MACE-MPA-0 (machine-learned potential) predicts that ZrTiTa2Hf4Ge4 (Pmm2) has an enthalpy of formation of -0.37 eV per atom. r2SCAN gives La3Fe2Co6Ni (R-3m) a DOS within ~0.4 eV of EF of 0.899 states/eV per atom, a degree of spin polarisation around EF of -54.28 % and a maximum atom-resolved spin moment of 2.737 μ_B. rev-vdW-DF2 predicts that WSnSSe2Te (P3m1) has a calculated bandgap of 0.00 eV. r2SCAN predicts that Nb2Ga (I4/mmm) (on the lattice of Nb2Sn) has a mean nearest-neighbour (NN) spacing of 2.930 Å and an average distance from the Ga site to its 10 nearest neighbors of 2.956 Å. MACE-MPA-0 (machine-learned potential) gives Mo5Fe (C2/m) a cell volume per atom of 15.1 A^3/atom. r2SCAN predicts that Cs6TeSO8F2 (F-43m) (remark: doubtful) has a hole effective mass mh* harmonically averaged over directions of 4.116 m_e. HSE03 predicts that Hf3Pd2In3 (P-62m) has a DOS within ~0.2 eV of EF of 0.467 states/eV per atom. PET-OMat-S (machine-learned potential) predicts that CoPt2Cu2 (P-3m1) (+2.4% uniaxial strain along [0001], other dimensions held) has an energy difference ΔE with respect to the unstrained lattice of 6.884 meV/atom and a uniaxial stress (tension positive) of 6.613 GPa.